Calculated properties

Crystal, Space group, System, Functional, Surface formation energy [J/m²]
alpha-CuNb₂O₆, -, "(011)-oriented surface, top layer O, then O and O", r2SCAN, 1.01
Bi2Te3-type In2Te3, R-3m, "(10-14) surface, ending in In over Te", r²SCAN+rVV10, 0.54
ZrPd2Pt5, I4/mmm, "(101) surface, ending in half a plane of Pt over Pt and Pd", r2SCAN, 2.15
orthorhombic Ru-Zn-Sn compound Ru₂Zn₃Sn₂, Pnma, "(001)-oriented surface, top layer Sn, then Zn", r2SCAN, 1.36
LaIrPtAl2, P4/nmm, "(101) surface, ending in La over IrAl", r2SCAN, 1.56
monoclinic KSbS₂, C2/c, "(010)-oriented surface, top layer K, then Sb", r²SCAN+rVV10, 0.27
rhombohedral MnPSe₃, R-3, "(01-12)-oriented surface, top layer a half-occupied layer of Se, then Mn, 2 Se and P", r²SCAN+rVV10, 0.44
MgS2O7, P-1, "(101) surface, ending in 2 O over SO2", r2SCAN, 0.35
monoclinic cadmium thallium antimonide (Cd₃Tl₂Sb₃), C2/m, "(100)-oriented surface, top layer TlSb, then Tl", r²SCAN+rVV10, 0.42
orthorhombic barium aluminum sulfide (BaAl₄S₇), Pmn2₁, "(100)-oriented surface, top layer a half-occupied layer of BaS, then AlS₂", r2SCAN, 0.65
Sc2RuSi2, C2/m, "(001) surface, ending in Sc over Si", r2SCAN, 1.55
orthorhombic yttrium rhodium germanide (YRhGe₂), Immm, "(001)-oriented surface, top layer a half-occupied layer of Y, then 2 Ge", r2SCAN, 1.30
Sr3Ge2B6O16, P-1, "(010) surface, ending in Sr over O", r2SCAN, 0.82
tetragonal Ca₂GeB₂O₇, P-42₁m, "(201)-oriented surface, top layer O, then O, O and B", r2SCAN, 0.72
orthorhombic Fe-Co compound Fe₃Co, Cmcm, "(110)-oriented surface, top layer FeCo, then 2 Fe", r2SCAN, 2.86
tetragonal barium nickel sulfide (BaNiS₂), P4/nmm, "(111)-oriented surface, top layer Ni, then Ba", r2SCAN, 0.47
Sr3Al2Ge4, C2/m, "(100) surface, ending in half a plane of Sr over SrGe", r2SCAN, 0.71
MgInGaF6, P312, "(0001) surface, ending in half a plane of In over 3 F", r2SCAN, 0.10
triclinic barium bismuth zirconium oxide (Ba₂BiZrO₆), P-1, "(100)-oriented surface, top layer a half-occupied layer of Bi, then O", r2SCAN, 0.65
double perovskite Sr₂GdRuO₆, -, "(10-1)-oriented surface, top layer O, then O and O", r2SCAN, 1.25
Fe2Co3Ni2, C2/m, "(001) surface, ending in half a plane of Co over Fe", r2SCAN, 2.69
HfAu, P4/nmm, "(100) surface, ending in HfAu over HfAu", r2SCAN, 2.07
tetragonal BaO2, I4/mmm, "(110) surface, ending in BaO2 over BaO2", r2SCAN, 0.49
orthorhombic strontium lanthanum tantalum oxide (Sr₂LaTa₃O₁₁), Immm, "(100)-oriented surface, top layer Sr₂LaTa₃O₁₁, then Sr₂LaTa₃O₁₁", r2SCAN, 1.24
triclinic K₄GeO₄, P-1, "(101)-oriented surface, top layer K, then K and 2 O", r2SCAN, 0.33
orthorhombic Sr-Au compound SrAu₂, Imma, "(001)-oriented surface, top layer 2 Au, then Sr", r2SCAN, 0.83
cubic Fe-Pt compound Fe₃Pt, Fm-3m, "(111)-oriented surface, top layer a half-occupied layer of Fe, then Fe and Pt", r2SCAN, 2.19
monoclinic titanium vanadium oxide (TiVO₄), C2/m, "(001)-oriented surface, top layer O, then VO", r²SCAN+U, 0.82
cubic barium zirconium titanium oxide (Ba₂ZrTiO₆), Fm-3m, "(110)-oriented surface, top layer 2 O, then Ba₂ZrTiO₂", r2SCAN, 1.51
β-BiFeO3, Pnma, "(100) surface, ending in 2 O over Bi", r²SCAN+U, 0.85
Y5Sb3, P63/mcm, "(10-11) surface, ending in half a plane of Y over Sb", r²SCAN+rVV10, 1.19
rhombohedral Sr₇Hf(BO₃)₆, R-3, "(31-42)-oriented surface, top layer 2 O, then O and BO", r2SCAN, 1.23